Simulation summary

Calculations on GaScLa$_{2}$O$_{6}$ (space group P2$_{1}$/c, monoclinic) (300 K) with r2SCAN yield a phononic part of the thermal conductivity of 4.7 W m⁻¹ K⁻¹, a κ$_{L}$ (isotopically pure) of 4.7 W m⁻¹ K⁻¹, a lattice thermal conductivity κ$_{L}$ for 100 nm grains of 3.0 W m⁻¹ K⁻¹, a lattice thermal diffusivity of 1.8 mm²/s, a C$_{V}$ per unit volume of 2.67 MJ/(m³ K) and a C$_{v}$-weighted anharmonic phonon linewidth as % of frequency of 2.8.